Computed values

## TiN(100) (clean surface), reaction [C2H3O2]* + Hf(NMe2)4 → NMe2* + [C2H3O2]Hf(NMe2)3* (Hf(NMe2)4 = tetrakis(dimethylamido)hafnium) at a full inhibitor layer of acetic acid (bound by AcOH → C2H3O2* + ½ H2; 5.6 per nm²), less one molecule per cell,, cell footprint 1.78 nm², gas pressure set to 10 Pa
transition-state theory on optB88-vdW//r2SCAN+rVV10 results
remark: not checked against measurements; its electronic state is in doubt; the product can fall back, so it assumes a further step that takes 1 s; with estimated vibrations
lg(r_net / s⁻¹) per site, competing pathways excluded, T = 150 °C: -13.7
lg(r_net / s⁻¹) per site, competing pathways excluded, T = 250 °C: -14.6
lg(r_net / s⁻¹) per site, competing pathways excluded, T = 350 °C: -15.5